Simulation summary

When paramontroseite VO2 (Pnma) is calculated with LDA, the density of states within about 0.4 eV of the Fermi energy is 0.536 states/eV per atom, the degree of spin polarisation around E_F is 84.06 % and the maximum site-projected spin moment is 1.119 Bohr magnetons.